At the PBEsol at r²SCAN's lattice level, Li replacing Ga neighboring C replacing O (Li(Ga)–C(O)) in beta-Ga2O3 [C2/m, monoclinic] (charge +2, at a 6-fold site of Ga, 3-fold site of O and a 4-fold site of O, C1 symmetry) (remark: the structure may be metastable in r2SCAN) shows a mean distance from C to 2 O neighbours (for the defect's C) of 1.294 Å and a mean distance from Li to 2 O neighbours (for the defect's Li) of 1.841 Å.